When the gas-phase reaction Cu(nacnac)(C2Me2) → Cu(nacnac) + butyne (C2Me2: 2-butyne, butyne: 2-butyne, nacnac: N,N'-dimethyl-2,4-pentanediiminato) is calculated with PBE0-D3(BJ), the interatomic distance from copper to the carbon atom of the leaving ligand in the reactant is 1.930 angstrom, the total WMBO to the leaving ligand is 0.77, the net charge on the dissociating ligand in the undissociated reactant from Bader analysis is -0.15 e and the non-ZPE-corrected dissociation energy to fragments in their unrelaxed geometries is 238 kJ/mol.
We ran PBE0-D3(BJ) on the gas-phase reaction Cu(hfac)(CNMe) → Cu(hfac) + CNMe (CNMe: methyl isocyanide, hfac: hexafluoroacetylacetonato) and found that its interatomic distance from copper to the carbon atom of the leaving ligand in the reactant is 1.798 angstrom, its total WMBO to the leaving ligand is 0.64, its relaxed force constant of the bond that breaks is 246 N/m, its net charge on the dissociating ligand in the undissociated reactant from Bader analysis is 0.05 e and its non-ZPE-corrected dissociation energy to fragments in their unrelaxed geometries is 218 kJ/mol.